Simulation summary

We ran LDA on a nanosheet of BN (strained +3% along both in-plane axes) and found that its electron affinity is 1.9 eV.